When TaTlF8 (P-1) is calculated with r2SCAN+rVV10, the E_form is -2.90 eV/atom.

We ran r2SCAN+rVV10 on CsSrRu4As4 (P4/mmm) and found that its E_form is -0.63 eV/atom.

When Ba2Pb4O2H2S5 (C2) is calculated with vdW-DF3-opt2, the E_form is -1.24 eV/atom.

We ran r2SCAN on Mn3Ni2Si (Fd-3m) and found that its E_form is -0.41 eV/atom.

When Na3Cd2TaO6 (C2/m) is calculated with r2SCAN+rVV10, the E_form is -2.10 eV/atom.

We ran rev-vdW-DF2 on Pt4Br7F9 (P1) and found that its E_form is -0.88 eV/atom.

We ran r2SCANh on PdGe11O24 (P-1) and found that its E_form is -1.67 eV/atom.

When Ga26ZnN27 (F-43m) is calculated with r2SCAN, the E_form is -0.60 eV/atom.

We ran r2SCAN+rVV10 on AlNdBa2O5 (P21) and found that its E_form is -3.32 eV/atom.

In experiments on MnO2 (phase not stated), the formation enthalpy is -520 kJ/mol (298 K). When MnO2 (Pnnm) is calculated with r2SCAN+U, the E_form is -1.81 eV/atom.

We ran r2SCAN on Sc2Hf2GeSi2Se (Cmcm) and found that its E_form is -1.09 eV/atom.

When Hf4ON (P21/c) is calculated with r2SCAN, the E_form is -1.62 eV/atom.

When Ti7MoN8 (Amm2) is calculated with r2SCAN, the E_form is -1.73 eV/atom.

When Sn2GeO6 (P42/mnm) is calculated with r2SCAN, the E_form is -1.82 eV/atom.

When SrCu6HgIn6O14 (R-3) is calculated with HSE06, the E_form is -1.27 eV/atom.

We ran r2SCAN on AlZnIO6 (P-31c) and found that its E_form is -1.43 eV/atom.